Relaxed structures from a DFT study of amorphous Ru65Zr35; melt-quenched

They can include metastable forms, forms that only their symmetry keeps from distorting, and reference structures, such as a clean host or a free molecule. Many lattices were held, and may come from another functional. Learned potentials proposed many of the starting structures, and made any amorphous part.

A cell of the glass (91 Ru and 49 Zr atoms), relaxed in PBEsol with its volume free:
140
Lattice="13.1994 0 0 0 13.1994 0 0 0 13.1994" pbc="T T T"
Ru 1.931 10.224 0.109
Zr 6.338 3.572 0.182
Ru 3.508 12.317 0.174
Ru 4.796 1.31 0.268
Ru 8.732 5.17 0.318
Ru 3.22 3.391 0.408
Zr 11.242 6.405 0.529
Ru 1.002 12.474 0.607
Zr 7.828 0.478 0.869
Zr 0.541 3.72 1.001
Ru 11.023 3.784 1.192
Zr 3.881 5.865 1.188
Zr 8.204 7.884 1.171
Ru 10.769 9.313 1.207
Ru 10.271 12.022 1.197
Ru 10.619 1.309 1.369
Ru 4.012 10.108 1.515
Ru 13.149 10.091 1.764
Ru 6.762 5.571 1.898
Ru 1.07 6.152 1.874
Ru 5.437 7.927 1.867
Ru 8.584 2.948 2.014
Zr 6.495 10.567 1.991
Zr 2.232 1.19 2.14
Ru 12.404 12.776 2.063
Ru 4.915 12.867 2.126
Zr 2.349 8.338 2.381
Ru 6.311 1.852 2.55
Ru 12.302 7.788 2.679
Ru 8.946 10.613 2.664
Ru 12.764 2.003 2.755
Zr 4.47 3.53 2.823
Zr 9.483 5.367 2.904
Ru 12.215 5.082 3.09
Ru 9.691 8.284 3.342
Zr 1.766 11.465 3.26
Zr 9.976 13.133 3.725
Ru 10.662 2.973 3.816
Ru 2.991 5.778 3.944
Zr 1.27 3.804 3.959
Ru 7.103 4.163 3.952
Ru 7.112 8.82 4.031
Ru 4.589 9.194 4.05
Zr 11.538 10.395 4.026
Zr 6.889 12.76 4.001
Ru 4.309 11.678 4.131
Ru 3.996 1.315 4.21
Ru 0.752 9.244 4.211
Zr 5.494 6.439 4.333
Ru 8.345 1.835 4.401
Ru 0.589 6.656 4.518
Ru 12.637 13.114 4.496
Ru 8.224 6.613 4.797
Zr 11.027 7.034 5.153
Ru 8.787 10.61 5.201
Ru 12.721 2.236 5.341
Ru 2.871 7.946 5.342
Ru 12.187 4.638 5.519
Zr 6.171 2.269 5.667
Zr 3.547 3.834 5.718
Ru 6.237 10.621 5.677
Zr 1.922 0.587 5.762
Zr 9.142 4.243 5.793
Ru 10.474 1.344 5.924
Ru 0.373 11.291 6.01
Ru 5.112 12.938 6.129
Zr 2.932 10.547 6.238
Ru 10.731 11.962 6.156
Ru 8.068 8.533 6.447
Zr 0.11 8.555 6.637
Ru 10.529 9.185 6.581
Zr 7.971 12.852 6.722
Ru 6.812 6.094 6.845
Ru 4.108 6.248 6.751
Ru 1.173 3.15 6.955
Zr 1.329 5.755 6.978
Ru 12.642 0.377 7.16
Zr 5.534 8.556 7.206
Ru 3.779 1.791 7.272
Ru 8.594 2.119 7.312
Ru 9.4 6.504 7.39
Ru 5.51 4.134 7.569
Ru 11.839 6.004 7.686
Zr 11.491 3.202 7.763
Ru 2.806 8.11 7.999
Ru 6.116 11.608 8.237
Ru 1.459 12.377 8.246
Ru 3.818 12.691 8.172
Zr 11.888 10.862 8.287
Ru 7.996 4.258 8.412
Zr 8.493 10.275 8.489
Ru 1.161 10.008 8.596
Zr 10.386 0.327 8.738
Zr 5.974 1.721 8.834
Zr 3.228 3.932 8.887
Ru 0.248 7.549 9.108
Zr 0.555 1.65 9.207
Ru 4.922 6.288 9.169
Zr 10.626 8.134 9.206
Zr 3.874 10.299 9.262
Ru 0.246 4.723 9.436
Zr 7.607 6.881 9.354
Ru 3.003 1.257 9.76
Ru 8.805 2.281 9.833
Zr 10.382 4.975 9.899
Ru 5.897 4.204 10.188
Ru 12.341 12.731 10.229
Zr 2.357 6.647 10.334
Ru 11.52 2.371 10.441
Zr 7.91 12.783 10.442
Ru 10.175 10.889 10.473
Ru 5.047 8.29 10.558
Ru 12.641 9.542 10.6
Ru 6.378 10.513 10.552
Ru 2.051 9.165 10.869
Zr 1.56 11.967 10.915
Zr 4.72 12.959 10.943
Ru 12.245 6.661 11.143
Ru 8.174 8.821 11.097
Ru 8.014 4.495 11.174
Ru 4.357 2.643 11.349
Zr 1.511 3.49 11.35
Ru 6.871 1.611 11.62
Ru 9.43 6.674 11.602
Ru 3.996 5.135 11.68
Ru 10.179 0.111 11.904
Ru 4.081 10.378 11.978
Ru 12.168 4.235 12.059
Ru 10.622 8.808 12.073
Zr 6.225 6.568 12.244
Ru 2.323 1.144 12.381
Zr 9.557 2.701 12.412
Zr 12.634 1.189 12.609
Ru 1.292 5.746 12.573
Zr 12.019 11.22 12.579
Ru 3.608 7.965 12.83
Zr 8.636 10.757 12.766
Ru 6.181 11.974 12.799
Zr 0.351 8.215 12.938
Ru 6.102 9.209 12.89

A cell of the glass (91 Ru and 49 Zr atoms), relaxed in PBEsol with its volume free:
140
Lattice="13.1921 0 0 0 13.1921 0 0 0 13.1921" pbc="T T T"
Zr 10.562 1.298 0.004
Ru 11.671 11.824 0.24
Zr 0.214 5.51 0.476
Ru 7.02 6.67 0.461
Ru 2.438 7.162 0.507
Zr 3.593 10.164 0.594
Ru 11.806 8.173 1.038
Ru 1.038 9.158 0.969
Ru 9.88 9.849 1.116
Zr 4.658 0.119 1.171
Ru 6.355 4.34 1.238
Ru 8.011 1.307 1.397
Zr 1.301 2.832 1.435
Ru 5.683 8.912 1.358
Ru 9.153 7.246 1.545
Ru 0.919 11.613 1.48
Zr 7.138 11.363 1.587
Ru 11.811 3.216 1.656
Zr 8.968 4.163 1.69
Ru 9.732 12.476 1.699
Ru 4.74 6.635 1.774
Ru 3.989 2.642 1.997
Ru 12.268 0.265 2.121
Ru 2.44 5.117 2.103
Ru 11.263 5.795 2.229
Ru 2 0.682 2.498
Ru 0.548 7.147 2.549
Ru 11.886 10.767 2.551
Ru 3.073 8.579 2.7
Ru 10.071 1.605 2.918
Zr 7.672 8.691 3
Zr 6.517 2.23 3.167
Ru 6.922 6.115 3.252
Zr 2.926 11.563 3.271
Ru 0.211 4.559 3.379
Ru 9.261 10.786 3.407
Ru 0.72 9.528 3.463
Ru 5.822 12.667 3.492
Zr 4.685 4.664 3.573
Zr 10.949 8.357 3.561
Ru 5.086 10.091 3.607
Ru 10.604 3.832 3.893
Ru 8.289 13.164 3.881
Ru 9.268 6.127 3.985
Zr 12.907 1.959 4.097
Ru 0.337 12.138 4.079
Ru 4.134 1.176 4.165
Ru 2.415 3.262 4.256
Ru 5.153 7.644 4.257
Zr 2.478 6.56 4.351
Ru 7.951 3.921 4.598
Zr 10.976 12.464 4.742
Ru 11.771 5.849 4.82
Ru 0.192 7.693 5.189
Zr 7.039 10.979 5.191
Ru 12.126 10.023 5.288
Zr 2.037 0.276 5.476
Ru 5.232 3.088 5.535
Zr 2.459 9.584 5.492
Ru 9.582 10.066 5.637
Ru 4.393 11.945 5.605
Zr 9.557 1.722 5.686
Ru 0.787 4.986 5.825
Zr 8.046 7.867 5.891
Zr 6.364 0.753 6.107
Ru 11.813 3.562 6.173
Zr 6.345 5.439 6.175
Ru 10.832 7.732 6.165
Ru 12.343 0.945 6.49
Ru 1.187 2.656 6.523
Zr 9.556 4.957 6.544
Ru 4.242 7.173 6.535
Zr 3.309 4.568 6.778
Ru 8.762 12.093 6.857
Ru 3.72 1.459 7.015
Ru 7.584 3 7.038
Zr 5.084 9.599 7.088
Zr 0.152 11.566 7.053
Ru 1.791 7.134 7.188
Ru 13.1 8.915 7.362
Zr 12.247 6.203 7.785
Ru 6.088 11.907 7.796
Ru 7.705 9.65 7.865
Ru 3.279 12.132 7.861
Zr 10.397 9.599 8.116
Ru 2.268 9.838 8.135
Ru 1.254 0.696 8.173
Ru 9.989 2.714 8.163
Ru 5.318 3.077 8.213
Ru 8.978 7.081 8.201
Ru 6.262 7.322 8.185
Ru 8.041 0.783 8.31
Zr 10.824 13.164 8.34
Zr 12.79 3.108 8.718
Ru 7.38 4.92 8.72
Ru 2.598 3.046 8.797
Ru 5.216 0.635 8.993
Ru 1.598 5.453 9.016
Zr 3.577 7.941 9.283
Ru 12.232 10.75 9.401
Zr 9.753 4.806 9.83
Zr 4.69 5.193 9.776
Zr 0.437 8.346 9.778
Zr 7.759 11.527 9.9
Ru 11.039 7.33 9.999
Zr 1.293 11.535 10.026
Ru 6.17 9.175 10.062
Zr 2.824 0.818 10.24
Zr 7.19 2.583 10.165
Zr 4.389 10.971 10.157
Ru 12.975 0.991 10.257
Ru 8.952 9.047 10.311
Ru 9.359 0.615 10.514
Zr 7.485 6.897 10.627
Ru 10.826 2.603 10.748
Zr 12.647 5.375 10.818
Ru 4.579 2.882 10.85
Ru 11.537 12.521 11.079
Ru 2.258 6.388 11.224
Zr 1.969 3.598 11.301
Ru 5.073 0.296 11.458
Zr 11.09 9.651 11.646
Ru 2.41 9.105 11.669
Ru 6.524 4.762 11.809
Ru 12.881 2.845 12.217
Ru 0.085 7.758 12.21
Zr 4.846 7.768 12.156
Ru 0.344 10.577 12.212
Ru 2.863 12.06 12.202
Ru 9.307 11.553 12.321
Zr 7.501 0.244 12.387
Ru 8.399 3.07 12.49
Zr 10.289 6.696 12.521
Ru 5.829 11.142 12.462
Zr 7.81 9.18 12.649
Zr 0.67 0.349 12.81
Ru 10.76 4.163 12.762
Ru 3.157 1.691 12.857
Ru 5.762 2.308 13.078
Zr 4.069 4.693 13.142

A cell of the glass (91 Ru and 49 Zr atoms), relaxed in PBEsol with its volume free:
140
Lattice="13.207 0 0 0 13.207 0 0 0 13.207" pbc="T T T"
Ru 13.081 11.934 0.048
Zr 9.903 4.769 0.066
Ru 10.715 7.62 0.174
Zr 13.17 1.507 0.38
Ru 5.282 3.782 0.453
Zr 8.301 12.544 0.507
Ru 2.45 12.168 0.684
Ru 12.37 5.71 0.815
Ru 8.182 7.042 0.781
Zr 6.353 1.602 0.958
Zr 1.397 9.731 0.975
Ru 3.676 7.795 1.16
Ru 6.616 10.544 1.242
Ru 4.957 12.45 1.156
Ru 11.303 0.19 1.604
Zr 2.953 1.611 1.572
Ru 0.931 3.605 1.57
Ru 1.315 6.726 1.583
Ru 8.982 1.777 1.801
Ru 5.718 6.003 1.787
Ru 11.305 3.224 1.866
Zr 9.355 9.154 2.061
Ru 11.932 10.809 2.106
Zr 7.765 4.34 2.224
Zr 3.184 4.968 2.317
Ru 10.249 6.066 2.318
Ru 0.693 12.657 2.334
Zr 12.324 8.226 2.425
Ru 6.427 8.299 2.37
Zr 4.15 10.018 2.48
Ru 6.965 12.679 2.728
Ru 5.325 3.497 2.966
Ru 4.875 0.937 3.298
Zr 9.636 12.021 3.275
Ru 3.054 12.307 3.262
Zr 13.01 2.025 3.529
Zr 13.08 5.274 3.509
Ru 1.916 8.005 3.54
Ru 7.475 10.345 3.544
Ru 7.993 6.707 3.58
Ru 4.336 7.405 3.647
Ru 10.443 1.271 3.959
Zr 7.642 1.598 4.16
Ru 12.14 12.434 4.162
Zr 10.219 3.946 4.313
Ru 10.525 7.364 4.283
Zr 0.972 10.417 4.26
Zr 5.395 11.67 4.726
Ru 1.273 0.108 4.816
Zr 2.563 2.948 4.843
Zr 5.677 5.553 4.796
Ru 6.161 8.638 4.895
Ru 11.518 9.967 4.855
Ru 3.688 9.641 5.025
Ru 13.134 7.715 5.062
Ru 5.267 2.595 5.224
Ru 7.771 4.044 5.208
Ru 3.773 0.587 5.477
Zr 2.281 6.011 5.463
Ru 7.868 12.35 5.494
Zr 8.9 9.55 5.569
Ru 11.587 5.551 5.846
Ru 10.257 12.354 5.927
Ru 0.101 3.464 5.983
Ru 12.054 1.145 6.077
Ru 2.653 11.592 6.232
Ru 9.28 1.708 6.331
Zr 8.693 6.313 6.279
Ru 4.242 7.507 6.305
Ru 10.955 8.039 6.656
Ru 2.102 8.652 6.829
Ru 4.209 4.566 6.943
Zr 0.008 12.023 6.899
Ru 1.735 1.144 7.035
Ru 6.816 2.253 7.015
Ru 5.7 12.868 6.993
Ru 13.054 9.374 7.084
Ru 6.862 8.196 7.177
Zr 5.083 10.21 7.424
Ru 4.133 2.16 7.526
Zr 10.914 3.405 7.461
Zr 13.137 6.433 7.629
Ru 10.754 10.496 7.602
Ru 8.478 4.114 7.828
Ru 8.014 0.112 7.95
Zr 1.83 3.736 7.979
Ru 7.952 10.803 7.954
Ru 2.712 6.384 8.174
Ru 5.372 6.474 8.204
Ru 12.939 1.845 8.411
Ru 9.135 8.524 8.366
Zr 10.735 13.187 8.37
Ru 10.473 6.135 8.533
Ru 2.102 10.608 8.576
Zr 3.535 12.781 8.684
Zr 6.233 4.092 9.005
Ru 3.82 8.556 8.998
Ru 7.79 6.453 9.134
Ru 5.816 1.28 9.217
Ru 11.58 8.458 9.176
Ru 12.422 4.246 9.408
Ru 12.685 10.889 9.355
Ru 1.028 13.165 9.407
Zr 8.507 1.993 9.598
Ru 6.14 12.118 9.586
Zr 0.968 8.441 9.657
Zr 6.874 9.365 9.937
Ru 3.316 2.028 9.983
Ru 1.157 5.721 10.132
Ru 10.068 10.311 10.095
Ru 11.174 2.03 10.253
Zr 9.582 4.5 10.33
Zr 3.691 4.84 10.36
Ru 5.49 7.009 10.55
Ru 4.317 10.492 10.467
Zr 8.68 12.215 10.645
Zr 0.875 2.722 10.825
Zr 11.968 6.391 11.104
Zr 12.102 12.82 11.095
Zr 9.178 7.655 11.198
Ru 5.444 2.746 11.329
Zr 1.736 11.066 11.275
Ru 7.022 0.657 11.578
Zr 3.107 8.01 11.697
Zr 4.365 0.148 11.847
Ru 1.743 0.481 11.848
Zr 12.008 9.612 11.982
Ru 6.306 11.177 11.977
Zr 6.909 5.422 12.116
Ru 12.089 3.753 12.241
Ru 3.151 2.959 12.525
Ru 7.923 3.099 12.462
Ru 0.539 7.752 12.466
Zr 10.051 1.626 12.592
Zr 1.592 5.159 12.65
Ru 8.485 9.748 12.629
Ru 4.225 5.867 12.794
Zr 6.038 8.342 12.832
Ru 4.042 10.367 12.968
Ru 10.417 11.351 13.089
